Within r2SCAN+rVV10, an O-vacancy defect close to the Al₂O₃ (amorphous)/ZnO(11-20) heterointerface (5.5 Å into the ZnO from interface 1, total charge 0, reaction: the O vacancy + H2 → 2 H on its cations) (remark: one path at one site in one model; not checked against measurements) is found to have an energy of the initial state relative to the neutral site alone and H2 in the gas of 1.63 eV, an energy of the transition state relative to the neutral site alone and H2 in the gas of 2.08 eV and an energy of the final state relative to the neutral site alone and H2 in the gas of 0.59 eV.
Within HSE06 on r2SCAN geometries, an In atom (bonded to 6 O and 1 H; to 6 O without the defect; 1.91 Å from the defect) at an O vacancy with one H 2.3 Å away (charge -1; as H on metal; the missing O was bonded to 1 In and 2 Zn; the metals nearest to the vacant site are Zn at 1.5 Å, Zn at 1.6 Å, In at 1.8 Å, In at 3.0 Å and In at 3.7 Å) in amorphous In-Zn mixed oxide with a molar In-to-Zn ratio of 5:1 (remark: such values missed their lab check, which had only other elements; a learned potential made the glass; it may ionize in a larger cell; metals trap two of the electrons, and in HSE06 such forms are almost never as stable as charge +1; the sign means little, as η is near 1) is found to have a quadrupole coupling C_Q of ¹¹⁵In of 228 MHz.
gas-phase protolytic ligand exchange between RuCl₄ and CH₃CH(CH₃)OH forming Ru(CH₃CH(CH₃)O)Cl₃ and HCl was studied in transition-state theory with Eckart tunneling on ωB97M-V//ωB97X-D3(BJ) (remark: this method missed its lab check on rates; a ground state's spin is unsure), where its log10 of the rate constant in cm³ molecule⁻¹ s⁻¹ (100 °C, high-pressure limit) equals -15.7, its log10 of the rate constant in cm³ molecule⁻¹ s⁻¹ (200 °C, high-pressure limit) equals -15.5, its log10 of the rate constant in cm³ molecule⁻¹ s⁻¹ (300 °C, high-pressure limit) equals -15.4 and its log10 of the rate constant in cm³ molecule⁻¹ s⁻¹ (400 °C, high-pressure limit) equals -15.2.
N_O-H complex near the a-Al₂O₃/a-In₃GaZn₂O₈ interface (in the amorphous In₃GaZn₂O₈, 0.1 Å away from interface 1) was studied in TASK (remark: one site in one model; one charge is only metastable; the glass itself may hold the carrier; the same calculation in HSE06 missed its lab check), where its transition level above valence band of amorphous In3GaZn2O8 (+1/0) equals -0.47 eV.
Vacancy-assisted Zn migration in NTa (space group P-62m) (substituting for Ta, as a complex with a vacant Ta site) was studied in DFT (r2SCAN) (remark: this method missed its lab check; may not be converged with the cell's size), where its activation energy of diffusion at a fixed vacancy concentration equals 4.07 eV.
Within hybrid DFT (HSE06), the Mg interstitial (Mgᵢ) in Dy₂O₃ (space group Ia-3) (Δμi = 0 for all elements, relative to the elemental phases) (remark: a lower state may be missing; the guest's 4f shell is frozen; not checked against measurements) is found to have a formation energy with Fermi level at valence band top (charge +2) of -5.45 eV.
gaseous CoH(cod)⁺ (doublet, rearranged, cation of: (1,5-cyclooctadiene)hydridocobalt) was studied in B2GP-PLYP-D3(BJ)//ωB97X-D3(BJ) (remark: a ground state's spin is unsure), where its electronic energy of the quartet relative to the doublet equals 0.28 eV.
Within PW6B95-D3(BJ)//ωB97X-D3(BJ), the gas-phase ligand exchange Rh(hfac)(CO)2 + Si2H6 → RhH(CO)2 + CF3C(O)CHC(CF3)OSiH2SiH3 (hfac: hexafluoroacetylacetonate) (remark: not checked against measurements) is found to have a reaction enthalpy at 298 K of 115.8 kJ/mol.